DFT results

gas-phase abstraction W((CH3)3CN)2(N(CH3)2)2 + CH3 → W((CH3)3CN)2(CH3NCH2)(N(CH3)2) + CH4 / ωB97M-V//ωB97X-D3(BJ) / Eckart tunnelling correction κ for the highest-energy TS at 100 °C 5 / Eckart tunnelling correction κ for the highest-energy TS at 200 °C 2.6 / Eckart tunnelling correction κ for the highest-energy TS at 300 °C 1.9 / Eckart tunnelling correction κ for the highest-energy TS at 400 °C 1.6
decomposition of surface-bound CH₃CH₂I to surface-bound C₂H₅ and I on Ir(111) with 2.9 coadsorbed CH₂CHCH₂ per nm², 1.03 nm² of surface per periodic cell / optB88-vdW//rev-vdW-DF2 (remark: the same calculation in rev-vdW-DF2 missed its lab check on clean surfaces' barriers; the program warned about an electronic state; the layer rearranges into a higher form than its reference, and a lower one may exist; any barrier to entering the layer is left out) / apparent activation energy relative to the gas-phase reactant -0.19 eV
reactant complex of the gas-phase abstraction Al(CH3CH(CH3)O)(CH3)2 + CF3 → Al(CH3CH(CH3)O)(CH2)(CH3) + CHF3, S = 1/2 / PBE0-D3(BJ)//ωB97X-D3(BJ) (remark: not checked against measurements) / H(298 K) − ΣH(free reactants, 298 K) -15.6 kJ mol⁻¹
bare CoSi2(111), ending in a Si-Co-Si trilayer, ordered monolayer of the carboxylic acid C13H26O2 (R-COOH → RCOO* + ½ H2, R = dodecyl) / rev-vdW-DF2 (remark: not checked against measurements; a small difference, which magnifies errors; at one density or more, includes a rearrangement of the surface) / differential reaction energy per molecule from 4.10 to 5.47 molecules/nm² (negative = favorable) 1.4 eV
monoclinic zirconium oxide in P2₁/c, Mg substituting for Zr paired with Hf substituting for Zr, charge -1, spin 1/2, about C1 symmetry, nucleus: Mg with 6 O at 2.02 to 2.24 Å, part of the defect, 2.18 Å from the atom with the most spin / PBEsol on HSE06 geometries (remark: this charge is never the stable one) / ²⁵Mg nuclear quadrupole coupling constant 4.05 MHz / atomic spin population (Voronoi partitioning) -0.003 electrons
single Sc atom on suspended single-layer 1T-PtS₂ with one V_S in the top face / r2SCAN+rVV10 (remark: this method missed its lab check) / ΔE_TS for atom permeation, referenced to the gas-phase atom -4.28 eV / formation energy of the pass-through transition state, referenced to bulk Sc -0.08 eV / energy at the top of the pass-through path measured from the adatom state on the pristine monolayer 0.32 eV
diffusion of oxygen atoms through the body-centred cubic molybdenum lattice / RPBE (remark: the same calculation in r2SCAN missed its lab check; the path in the bulk is nearly flat, and its top is unsure) / migration barrier of interstitial O 0.10 eV
diamond(111), with one H on each top C atom, after adsorbing 13.7 H per nm², removal of one surface atom as CH4(g), 0.88 nm² cell / rev-vdW-DF2//r2SCAN+rVV10 (remark: not checked against measurements; a rebuilt layer, which a real surface needn't reach; an upper bound) / energy required for removal at the least strongly held site found, any ligands being taken from the surface 3.78 eV
cluster of 6 Mn atoms on adsorbate-free Si(100) in the p(2×2) buckled-dimer reconstruction, energetically best mounded or standing shape / r2SCAN+rVV10 (remark: an atom lies within the surface; the program warned about an electronic state) / shortest Mn-Mn distance in the cluster 2.56 Å / d_min to surface Si 2.39 Å / Q_Bader of the cluster 2.58 e / sum of the Hirshfeld spin moments of the cluster atoms 8.4 Bohr magnetons / binding energy of the cluster to the surface, relative to the free cluster in the same frozen geometry (positive if bound) 11.94 eV
substitutional Pd at the Ti site 4.2 Å below the Al-terminated γ-TiAl(110) surface, indexed on the four-atom unit cell / rev-vdW-DF2 / vertical position of Pd above the clean surface's outermost atoms -4.07 Å / deviation of the palladium atom from the regular lattice position 0.08 Å / distance from the palladium atom to its nearest aluminum neighbor 2.76 Å / distance from the palladium atom to its nearest titanium neighbor 2.81 Å / Bader net atomic charge Q(Pd) -1.70 e / maximum displacement of the host atoms 0.10 Å
CH₃CHOH on Me-amd-precovered Rh(111) (2.5 Me-amd/nm²), 1.57 nm² cell, Me-amd: N,N'-dimethylacetamidinate / rev-vdW-DF2 (remark: this method missed its lab check on clean surfaces; the clean surface's cell may differ in width) / adsorption energy difference from the bare surface (positive if weaker) 0.04 eV
zinc-blende GaAs in F-43m, B on Ga's site next to a vacancy of As, net spin 0 μB at charge +1 and 1 μB at charge 0, in a metastable form at charge 0 / HSE / transition level ε(1+/0) measured from the VBM 1.01 eV / transition level ε(1+/0) measured down from the CBM 0.34 eV
m-Hf₀.₅Zr₀.₅O₂ (111) slab in vacuum (P21/c, 6 cation layers), Hf and Zr in alternate planes, bare, doped with 1 Ge for Hf per 49 Å² cell, dopants in the second cation layer / r2SCAN on r2SCAN+rVV10 geometries (remark: not checked against measurements) / reaction energy for Ge doping that consumes rutile GeO₂ and yields monoclinic HfO₂ 0.689 eV per Ge / change in the vacuum level difference across the slab relative to the undoped slab (surface closer to the dopants minus surface farther away) 0.14 eV
pristine tungsten (211) surface, recoil ejection of W from the surface, topmost W atom kicked along the outward surface normal, bonded by 8 W-W bonds, 0.98 nm² supercell, T = 0 K / r²SCAN (remark: this method missed its lab check on differences between elements' cohesive energies; the free atom's calculated spin isn't the real one's) / vertical dissociation energy for removing a neutral tungsten atom at fixed geometry 9.61 eV
alpha-aluminium oxide, Cd substituting for Al, charge 0, spin 1/2, about C1 symmetry, nucleus: O with 3 Al at 1.81 to 1.93 Å and 1 Cd at 2.06 Å, 2.99 Å from the atom with the most spin / r2SCAN on HSE06 geometries / C_Q(¹⁷O) 1.93 MHz / atomic spin population (Voronoi partitioning) 0.055 electrons
an extra Ag atom in amorphous Pd80Si20, relaxed from the largest voids, mean over sites / r²SCAN (remark: a learned potential made the glass) / Ag Bader charge in the transition state for the lowest-barrier migration hop 0.10 e / Bader atomic volume of Ag at the saddle point of the lowest-barrier jump 15.7 Å3 / μ(Ag) at the saddle point, lowest-barrier hop 0 Bohr magnetons / nearest-neighbor distance of Ag at the saddle point of the lowest-barrier hop 2.59 Å
bixbyite indium sesquioxide in Ia3̄, Au substituting for In, charge +1, spin 1/2, on the In site with 6 O at a mean 2.18 Å, about Ci symmetry / DD-PBE0 on HSE06 geometries (remark: this charge is never the stable one) / integrated spin density summed over all Au sites 0.38 electrons / integrated spin density summed over all In sites 0.00 electrons / integrated spin density summed over all O sites 0.62 electrons
Sb_2 cluster supported on bare rutile TiO₂(110), adsorbed without reacting with the surface / GGA-PBEsol (remark: the same calculation in r2SCAN+rVV10 missed its lab check; depends on the slab's thickness) / energy of the heaped or upright form relative to the flat-lying form 0.54 eV
monoclinic hafnium dioxide, Sc substituting for Hf paired with C substituting for O, charge +1, spin 1, on the O site with 3 Hf at a mean 2.08 Å, about C1 symmetry, nucleus: O with 4 Hf at 2.11 to 2.26 Å, 2.56 Å from the atom with the most spin / PBEsol on HSE06 geometries (remark: the ground state is unsure; the sign means little, as η is near 1) / C_Q(¹⁷O) -0.96 MHz
gaseous Rh(SiClF2)Cl2 / ωB97M-V//ωB97X-D3(BJ) / ground-state multiplicity 3
(0001) surface of β-Si₃N₄ with NH₂ and NH coverages of 6.0 and 6.0 nm⁻², C atom (in a molecule with no bond to the surface; bonded to N and 3 C) of intact adsorbed Ta(NtBu)(NEt2)3, 0.67 nm⁻² coverage / HSE06 ΔSCF on r2SCAN+rVV10 geometries (remark: not checked against measurements) / core-level C 1s binding-energy shift (relative to C bonded to N and 3 C in gaseous Ta(NtBu)(NEt2)3) -0.74 eV
a 6-atom Fe cluster on bare NiAl(110), unreacted with the surface / r2SCAN+rVV10 (remark: this method missed its lab check) / energy of the heaped or upright form relative to the flat-lying form 0.03 eV
amorphous ternary oxide containing indium and zinc in a mole ratio of 5 to 1, O atom (bonded to 3 In; 3.91 Å from the defect) at interstitial H (charge -1; as H on metal; nearest metals In at 1.8 Å, In at 2.2 Å, In at 2.8 Å, In at 3.0 Å and In at 3.3 Å) / r²SCAN (remark: not checked against measurements; a learned potential made the glass; the structure isn't a minimum in HSE06; usually not the lowest form at this charge; without the cell's charged background, about 0.2 eV higher per unit of positive charge; with the core hole its sign may differ) / O 1s binding energy shift in the initial-state approximation, relative to the O mean in the pristine film -0.14 eV / O 1s binding energy shift without final-state effects, relative to the same atom in the absence of the defect -0.04 eV
cubic Y2O3 in Ia-3, interstitial H, net spin 0 μB at charge +1 and 1 μB at charge 0 / HSE06 + one-dimensional multiphonon theory (remark: one charge is never the lowest (negative U); from an extrapolated curve; such values missed their lab check badly, and real capture can be far faster) / direct non-radiative multiphonon capture cross-section for electrons at 150 K, defect initially in charge state +1 1.3e-14 cm²
amorphous In-Ga oxide (In:Ga = 1:1), O atom (bonded to 2 In and 1 Ga; 3.22 Å from the defect) at an O vacancy (charge 0; the missing O was bonded to 2 In and 1 Ga; nearest metals Ga at 1.6 Å, In at 2.0 Å, In at 2.3 Å, In at 3.6 Å and In at 3.7 Å) / r²SCAN (remark: not checked against measurements; a learned potential made the glass; with the core hole its sign may differ) / O 1s binding energy shift in the initial-state approximation, relative to the O mean in the pristine film -0.34 eV / O 1s binding energy shift without final-state effects, relative to the same atom in the absence of the defect -0.06 eV
quartz (silicon(IV) oxide) in P3₂21, interstitial K atom paired with C substituting for Si, q = 0, S = 1/2, approximately C1 symmetry / HSE / integrated spin density summed over all C sites 0.67 electrons / integrated spin density summed over all K sites 0.00 electrons / integrated spin density summed over all O sites 0.30 electrons / integrated spin density summed over all Si sites 0.03 electrons
product complex of the gas-phase silylation Ni(tmeda)Cl2 + SiH4 → Ni(tmeda)(SiH3)Cl + HCl, triplet; tmeda: tetramethylethylenediamine / ωB97X-D3(BJ) / interatomic distance R(Ni-Cl) for the bond cleaved during the reaction 3.63 Å / nickel-chlorine bond order from Mayer analysis for the bond that the reaction breaks 0.06 / interatomic distance R(H-Si) for the bond cleaved during the reaction 4.22 Å / hydrogen-silicon bond order from Mayer analysis for the bond that the reaction breaks 0.00 / Ni-Si internuclear distance for the bond formed in going from reactants to products 2.35 Å / Ni–Si Mayer BO (bond made in the reaction) 0.93
hafnium zirconate in Pc, interstitial H atom paired with F substituting for O, at an O site coordinated by 1 Hf and 2 Zr (mean distance 2.11 Å), magnetic moment 0 μB in charge state +2 and 1 μB in charge state +1 / HISS (remark: one charge is never the lowest (negative U); the pair isn't bound at some charges; such values missed their lab check) / E_abs for electron photoemission to the conduction band from q = +1 (vertical) 1.77 eV
4H-carborundum in P6₃mc, P substituting for C paired with Mg substituting for Si, 4H polytype, charge +1, nearly C3v symmetry, local vibrational mode: the 2nd highest of 3, mostly of atoms other than the defect's Mg, in a phonon gap / HSE06 at r2SCAN's lattice (remark: its lab check passed, but had no case like this; the ground state's spin is unsure) / vibrational wavenumber in the harmonic approximation using a cell with 96 sites and a single k point 727 1/cm
glassy Ga₂O₃, O atom (bonded to 3 Ga; 2.75 Å from the defect) at an O vacancy (charge +2; the missing O was bonded to 2 Ga; nearest metals Ga at 2.5 Å, Ga at 2.9 Å, Ga at 3.2 Å, Ga at 3.4 Å and Ga at 3.6 Å) / r²SCAN (remark: such values missed their lab check; a learned potential made the glass; includes a lasting rearrangement of the glass) / ¹⁷O quadrupole coupling C_Q (eQV_zz/h) 6.75 MHz / quadrupolar asymmetry parameter η_Q 0.17
Ti2AlC in P63/mmc, Pd on C's site / RPBE on r2SCAN geometries (remark: not checked against measurements) / defect formation energy of dissolved Pd, carbon chemical potential from diamond, Pd from its bulk 5.60 eV
CH4 adsorbed on Co(0001), with a full layer of H in fcc hollows, coverage 1.19 per nm², intact / vdW-DF2 (remark: not checked against measurements) / E_ads (negative for stable adsorption) -0.13 eV